Crystal, Case, Theory, Remark, log10 of the uptake selectivity for Cu(111) over SiO2 (ratio of rates) at 150 °C, log10 of the uptake selectivity for Cu(111) over SiO2 (ratio of rates) at 250 °C
"pair of bare Cu(111) and, as its reference, amorphous SiO2 with 4.1 OH/nm²", "initial uptake of (cyclopentadienyl)tris(dimethylamido)hafnium after the inhibitor 1-octanethiol (100 Pa; a full layer wherever it stays), gas-phase precursor at a pressure of 10 Pa", transition-state theory on optB88-vdW//r2SCAN+rVV10 (no better than guessing on published processes), "r2SCAN+rVV10 missed its lab check on sticking probabilities; first steps on ideal surfaces, not a film's selectivity; one patch of a glass that a learned potential made; the slab has a lower form; this approach missed its lab check on selectivity; uptake on Cu(111) is rough", -50.4, -42.0